DFT results

crystal; system; theory; remark; segregation energy at the most favorable site relative to the corresponding bulk CoSi2 site, negative if segregating [eV]
Mo substituting for Co at the Σ11 (113)[1-10] symmetric tilt grain boundary in fluorite CoSi2; areal solute density 1.07 atoms/nm²; RPBE; not checked against measurements; -1.94